Simulation summary

We ran LAK on r2SCAN geometries on an O atom (bonded to 2 Ga and 1 Zn at 1.84 to 1.94 Å) in amorphous Ga-Zn oxide (Ga:Zn = 1:1) (defect-free, quenched sample 7) (remark: such values missed their lab check; a learned potential made the glass) and found that its C_Q(¹⁷O) is 3.71 MHz.
We ran DFT (r2SCAN) on an O atom (bonded to 1 In and 3 Zn; 3.02 Å from the defect) at an O vacancy holding two H (charge +2; as one H on metal and a hydroxyl; the missing O was bonded to 2 In and 2 Zn; nearest metals Zn at 1.9 Å, In at 2.4 Å, Zn at 2.7 Å, In at 2.7 Å and Zn at 3.1 Å) in amorphous In-Zn mixed oxide with a molar In-to-Zn ratio of 1:2 (remark: such values missed their lab check; a learned potential made the glass) and found that its C_Q(¹⁷O) is 2.27 MHz and its EFG asymmetry parameter η is 0.71.
When an O atom (bonded to 2 Ga and 1 Zn; 3.50 Å from the defect) at interstitial H (charge +1; as a hydroxyl; nearest metals Ga at 2.3 Å, Zn at 2.3 Å, Ga at 2.4 Å, Ga at 2.5 Å and In at 2.8 Å) in In-Ga-Zn oxide (amorphous, 1:4:1 metal atomic ratio) is calculated with DFT (r2SCAN) (remark: such values missed their lab check; a learned potential made the glass), the C_Q(¹⁷O) is 5.07 MHz and the EFG asymmetry parameter η is 0.50.
We ran HSE06 on r2SCAN geometries on an O atom (bonded to 1 In and 2 Ga; 2.20 Å from the defect) at interstitial H (charge +1; as a hydroxyl; nearest metals In at 2.6 Å, In at 2.6 Å, In at 2.8 Å, Ga at 2.8 Å and Ga at 3.0 Å) in amorphous In-Ga mixed oxide with a molar In-to-Ga ratio of 2:1 (remark: such values missed their lab check; a learned potential made the glass) and found that its C_Q(¹⁷O) is 5.24 MHz.
When an O atom (bonded to 2 In and 2 Ga; 2.68 Å from the defect) at an O vacancy holding two H (charge 0; as two H on metals; the missing O was bonded to 3 Ga; nearest metals Ga at 2.0 Å, Ga at 2.1 Å, Ga at 2.5 Å, Ga at 3.4 Å and In at 3.5 Å) in amorphous In-Ga mixed oxide with a molar In-to-Ga ratio of 1:5 is calculated with HSE06 on r2SCAN geometries (remark: such values missed their lab check; a learned potential made the glass), the C_Q(¹⁷O) is 2.51 MHz.
We ran DFT (r2SCAN) on an O atom (bonded to 2 Ga and 2 Zn; 3.73 Å from the defect) at an O vacancy holding two H (charge 0; as two H on metals; the missing O was bonded to 2 Ga and 1 Zn; nearest metals Ga at 1.7 Å, Ga at 1.9 Å, Zn at 2.0 Å, Zn at 3.0 Å and Ga at 3.1 Å) in amorphous Ga-Zn mixed oxide with a molar Ga-to-Zn ratio of 2:1 (remark: such values missed their lab check; a learned potential made the glass) and found that its C_Q(¹⁷O) is 2.80 MHz and its EFG asymmetry parameter η is 0.73.
When an O atom (bonded to 3 Ga; 2.91 Å from the defect) at an O vacancy (charge +2; the missing O was bonded to 3 Ga; nearest metals Ga at 2.2 Å, Ga at 2.3 Å, Ga at 2.4 Å, Ga at 2.9 Å and Ga at 3.3 Å) in amorphous Ga-Zn mixed oxide with a molar Ga-to-Zn ratio of 5:1 is calculated with HSE06 on r2SCAN geometries (remark: such values missed their lab check; a learned potential made the glass), the C_Q(¹⁷O) is 6.60 MHz.
We ran DFT (r2SCAN) on an O atom (bonded to 3 In and 1 Zn; 3.43 Å from the defect) at an O vacancy holding one H (charge +1; as H on metal; the missing O was bonded to 2 In and 2 Zn; nearest metals Zn at 1.8 Å, Zn at 2.0 Å, In at 2.1 Å, In at 3.0 Å and In at 3.7 Å) in amorphous In-Zn mixed oxide with a molar In-to-Zn ratio of 2:1 (remark: such values missed their lab check; a learned potential made the glass; includes a lasting rearrangement of the glass) and found that its C_Q(¹⁷O) is 1.02 MHz and its EFG asymmetry parameter η is 0.55.
When an O atom (bonded to 1 In, 1 Ga and 1 Zn; 2.57 Å from the defect) at an O vacancy holding one H (charge -1; as H on metal; the missing O was bonded to 2 In and 2 Zn; nearest metals In at 1.7 Å, Zn at 1.9 Å, In at 2.1 Å, Zn at 2.4 Å and Ga at 3.4 Å) in a-InGaZnO4 obtained at a quenching rate of 3 K ps⁻¹ is calculated with DFT (r2SCAN) (remark: such values missed their lab check; a learned potential made the glass; it may ionize in a larger cell; metals trap two of the electrons, and in HSE06 such forms are almost never as stable as charge +1), the C_Q(¹⁷O) is 4.45 MHz and the EFG asymmetry parameter η is 0.42.
When an O atom (bonded to 3 Ga; 2.11 Å from the defect) at interstitial H (charge +1; as a hydroxyl; nearest metals Ga at 2.5 Å, In at 2.6 Å, In at 2.9 Å, Ga at 3.1 Å and Ga at 3.2 Å) in amorphous In-Ga oxide (In:Ga = 1:1) is calculated with HSE06 on r2SCAN geometries (remark: such values missed their lab check; a learned potential made the glass; the sign means little, as η is near 1), the C_Q(¹⁷O) is 3.77 MHz.
We ran r2SCAN with semicore states on an O atom (bonded to 3 Ga at 1.84 to 1.89 Å) (the highest in coupling of 4 such) in Ga2O3 with an amorphous structure (defect-free, melt-quenched sample 5) (remark: such values missed their lab check; a learned potential made the glass) and found that its C_Q(¹⁷O) is 6.06 MHz.
We ran r2SCAN with semicore states on an O atom (bonded to 2 Ga and 1 Zn at 1.83 to 2.03 Å) in In-Ga-Zn oxide (amorphous, 2:3:1 metal atomic ratio) (defect-free, melt-quenched sample 3) (remark: such values missed their lab check; a learned potential made the glass) and found that its C_Q(¹⁷O) is 5.81 MHz.